DFT results

hexagonal close-packed nickel by PBE => lattice constant a 2.483 Å, c 4.088 Å, mass per unit volume 8.930 g cm⁻³, mean nearest-neighbor separation 2.483 Å [expt.: a = 2.5, c = 4.09 Å (α, hcp); Ni (fcc, Fm-3m): density 8.9 g/cm³ (298 K)]